Within r²SCAN, SnGe4SSe4 (R3m) (-1% uniaxial strain along [0001]) is found to have a softest optical mode frequency at q = 0 (negative if unstable) of 36.26 cm^-1.
Within PET-OMat-S (machine-learned potential), In4Al3As2Sb5 (R3m) is found to have an atomic volume of 31.8 Å3/atom.
Within r2SCAN-L, NbGe (P213) is found to have an electronic DOS in a window of about ±0.2 eV centered on the Fermi energy of 0.444 states/eV per atom.
TaZrSi (I4/mmm) was studied in GGA-PBEsol (remark: doubtful: it relaxed to a cell whose proportions differ from the given one's by over 8%), where its atomic volume equals 17.2 Å3/atom.
Within GGA-PBEsol, Hf2CB (P4/nmm) is found to have an atomic volume of 12.9 Å3/atom.
SnPtS4 (P-3m1) (+4.5% uniaxial strain along [1-100], other dimensions held) was studied in rev-vdW-DF2, where its strain-induced change in total energy equals 18.70 meV per atom and its tension-positive uniaxial stress equals 6.357 GPa.
Within GFN1-xTB (tight binding), W4S6TeSe (Cm) (remark: doubtful: it relaxed to a cell whose proportions differ from the given one's by over 8%) is found to have an atomic volume of 17.6 Å3/atom.
HfZr2 (P6/mmm) was studied in r2SCAN+SOC, where its electronic DOS in a window of about ±0.2 eV centered on the Fermi energy equals 0.708 states/eV per atom and its Fermi-surface average of v_F equals 3.634 10⁵ m/s.
ordered In0.375Ga0.625Sb (I-4m2) was studied in PET-OMat-S (machine-learned potential), where its atomic volume equals 32.4 Å3/atom.
Within r²SCAN, Fe2CoPt2Ni (P4mm) is found to have an electronic DOS in a window of about ±0.2 eV centered on the Fermi energy of 0.832 states/eV per atom, a spin polarization around the Fermi energy of -66.44 % and a max. atomic spin moment m_s of 3.243 Bohr magnetons.
In5AlAs3Sb3 (P3m1) was studied in GGA-PBEsol, where its formation energy from the elements equals -0.13 eV/atom.
Within GGA-PBEsol, Ba3PdO4 (I4/mmm) is found to have a softest optical mode frequency at q = 0 (negative if unstable) of -25.29 cm^-1.